Simulation summary

| compound | case | functional | remark | mean energy of the minority-spin Mo d level in the conduction band (above the valence band edge) [eV] | bottom of the minority-spin Mo d level in the conduction band (above the valence band edge) [eV] | top of the minority-spin Mo d level in the conduction band (above the valence band edge) [eV] | filling of the minority-spin Mo d level in the conduction band [%] | share on Mo of the minority-spin Mo d level in the conduction band [%] |
|---|---|---|---|---|---|---|---|---|
| orthorhombic Pmc2₁ MgZnO2 with Mo at 1.3×10²¹ cm⁻³ on 6.25% of Mg sites | ordered alloy, periodic array of neutral dopants, at the undoped r2SCAN lattice, site symmetry 1, no spin-orbit coupling | HSE06 on r2SCAN geometries | not checked against measurements; another form is close in energy, and other methods may prefer it | 6.30 | 5.84 | 7.19 | 0.0 | 59 |